Computed values

compound, case, functional, remark, d_max(Si-H) within the adsorbate [Å], intra-adsorbate Si–Si bond length [Å]
Si2H6 adsorbed on Si-terminated NbSi2(10-12) precovered with 9.1 Cl per nm², 1.53 nm² of surface per periodic cell, rev-vdW-DF2, the surface itself rearranges; the layer rearranges into a lower form than its reference; an adsorbed state may be short-lived; it may split as it lands; the layer has a lower arrangement that the search missed; the search may have missed a lower arrangement of the layer; may include a further rebuilding of the surface, 1.50, 2.35